First-principles data

Calculations on the reaction Co(CH3CH(CH3)NCHCNCH(CH3)CH3)(iPr-dad)* → Co(iPr-dad)* + CH3CH(CH3)NCHCNCH(CH3)CH3* on Co/Si-terminated CoSi(100) (iPr-dad: 1,4-diisopropyl-1,4-diazabutadiene) with r²SCAN+rVV10//rev-vdW-DF2 (remark: the same calculation in rev-vdW-DF2 missed its lab check; the energy of spin polarization is rev-vdW-DF2's; the saddle has no imaginary mode on a rigid slab; close to its periodic image, so may depend on the cell's size; the barrier may be too low, as DFT didn't follow the whole path; the slab's lower magnetic state isn't used) yield an activation energy (E$_a$) relative to the adsorbed reactant state of 0.88 eV.
Calculations on the reaction MoO(PhEt)* → Mo(PhEt)* + O* on Mo(321) (PhEt: ethylbenzene) with optB88-vdW//rev-vdW-DF2 (remark: the same calculation in rev-vdW-DF2 missed its lab check) yield an activation energy (E$_a$) relative to the adsorbed reactant state of 0.97 eV.